Cs2SnI6 (Fm-3m); HSE06 hybrid DFT; theoretical band gap: 1.04 eV
ordered Sn₀.₂₅Ge₀.₇₅Se (Pm); rev-vdW-DF2; hole mass (harmonic mean over directions): 0.360 m_e
MgAl2ZrO6 (I-42m), at 5 GPa; DFT (PBEsol); lattice constant a: 5.065 Å; lattice constant c: 7.163 Å; density: 4.799 g/cm³; mean distance to the nearest neighbour: 1.902 Å; mean distance from the Mg site to its 20 nearest neighbours: 2.775 Å
LiLaAg₄Ge₄ (P4mm); DFT (PBEsol); formation energy: -0.18 eV/atom
CdGeSb2Te5 (P3m1); rev-vdW-DF2; lattice constant a: 4.320 Å; lattice constant c: 16.90 Å; density: 6.483 g/cm³; mean distance to the nearest neighbour: 3.014 Å; shortest distance from Cd to its first shell of neighbours: 3.022 Å; longest distance from Cd to its first shell of neighbours: 3.042 Å
ZrTiNb₄N₆ (C2), at a pressure of 9 GPa; r2SCAN meta-GGA; volume: 10.5 Å³/atom
α-Ti₃C₂Al; DFT-LDA; density of states within about 0.4 eV of the Fermi level: 0.338 states/eV per atom
TiPtAl₂ (Fm3̄m), +0.5% strain applied along the [110] axis; DFT (PBE); density of states within about 0.2 eV of the Fermi level: 0.677 states/eV per atom; mean Fermi velocity: 2.902 10⁵ m/s; spin polarisation near the Fermi level: 64.68 %; largest spin moment on one atom: 1.327 μB; energy relative to the unstrained cell: 0.186 meV/atom; uniaxial stress, positive in tension: 0.749 GPa